crystal  symmetry  system  functional  result
InGaSeTe  R3m  -1.2% biaxial strain in the (0001) plane  RPBE+D3  energy relative to the unstrained cell 2.380 meV/atom; mean in-plane stress, positive in tension -0.976 GPa
ordered Ge2.5Si0.5N4  I-4  +1% biaxial strain in the (001) plane  r2SCAN meta-GGA  energy relative to the unstrained cell 2.104 meV/atom; mean in-plane stress, positive in tension 3.034 GPa
Bi4Te2Se  R-3m  -0.8% uniaxial strain along [1-100]  PBE+D3(BJ)  energy relative to the unstrained cell 0.306 meV/atom; uniaxial stress, positive in tension -0.383 GPa
tetragonal SrZrO3  I4/mcm  +2.4% biaxial strain in the (001) plane, other dimensions held  rigid-ion Morse (force field)  energy relative to the unstrained cell 17.43 meV/atom; mean in-plane stress, positive in tension 7.753 GPa